{"compound": "monoclinic Ti2GeSi", "space_group": "P21/m", "method": "r²SCAN with the coupling to phonons", "Sommerfeld coefficient γ (r2SCAN, SOC-corrected where applicable) [mJ/(mol K²)]": 2.40}